Simulation summary

cubic AlCa₃O (Pm3̄m, no. 221), Na_Ca defect, 1 in 24 / r²SCAN+SOC (remark: doubtful) / substitution energy: 1.2 eV
Mg2RuPt9 (P4/mmm), Pd substituting for Ru, 1 in 4 / r²SCAN (remark: doubtful) / substitution energy: -0.6 eV
trigonal Zr₂Hf₃Se₇Te₃ (P3m1, no. 156), P_Se defect (site 6 of 7), 1 in 21 / SevenNet-l3i5 (machine-learned potential) (remark: doubtful: it includes the strain energy of another functional's geometry) / substitution energy: 1.5 eV
cubic SnTaK₂O₆ (Fm3̄m, no. 225), Sb_Sn defect, 1 in 4 / r²SCAN / substitution energy: -1.2 eV
tetragonal Al₆Zn₂Sr (P4/mmm, no. 123), La_Sr defect, 1 in 4 / PET-MAD-S 1.6 (machine-learned potential) / substitution energy: -0.8 eV
rhombohedral ZnMgSeTe (R3m, no. 160), Br_Se defect, 1 in 16 / HSE (remark: doubtful: it includes the strain energy of another functional's geometry) / substitution energy: 1.7 eV
orthorhombic CaSc₂O₄ (calcium scandate) (Cmcm, no. 63), In_Ca defect, 1 in 6 / r²SCAN / substitution energy: 5.4 eV
trigonal InSb (indium(III) antimonide) (P3m1, no. 156), Ge_Sb defect, 1 in 18 / PET-OMAD-S (machine-learned potential) / substitution energy: 0.7 eV